Computed values

At the DFT-PBEsol level, monoclinic Pd3Co4Ni in Pm shows a net moment of 1.12 μB per atom.